formula; space group; method; remark; conduction-band effective mass [m_e]
InAl₃P₂Sb₂; P4̄m2; AM05; -; 0.20
CdScSbTe; R3m; PBEsol; -; 0.48
YScV₂O₈; I4̄; r2SCAN; -; 2.15
K₄Au₄Se₂TeS; Imm2; HISS; -; 0.44
Be2Sn2P3As; C2; HLE17; -; 0.38
K₂BiIO₆; Fm3̄m; TASK; -; 0.30
LuWN₃; Ama2; PBEsol; -; 0.99
Sb2OSSe; C2/m; r2SCAN+D3(BJ); -; 0.30
In₅P₄As; I4̄m2; r2SCAN+SOC; -; 0.06
CsRbLi₄I₆; C2/m; r2SCAN; -; 0.33
K₂ScH₅; P4/mmm; LDA (VWN); doubtful; 1.03
Sr4AsSe2I; P2/m; TASK; -; 0.42
Ba₂GeS₂Se₂; P2₁/m; r2SCAN; -; 0.53
LiNa2AgI4; I-42m; r2SCAN; -; 0.35
CuAu-ordered AgInSe₂; -; rMGGAC; -; 0.13
KLi₂As; R3̄m; LDA; -; 0.17
Li₂TlGaSe₄; I4̄; r2SCAN+D4; -; 0.27
CsLaSe₂; P3̄m1; r2SCAN; -; 0.64
Zn₄SSe₂Te; I4̄2m; PBEsol; -; 0.10
MgZn3Sn4As8; P1; r2SCAN; -; 0.04
Na₂LaAgI₆; P3̄m1; HSE06; -; 0.52
HfPbGe₂O₈; Cmm2; LDA; -; 0.23
CaPbWO6; P312; HLE17; -; 0.68
Na₂LiS₃; Cm; r2SCAN+D3(BJ)-ATM; -; 0.72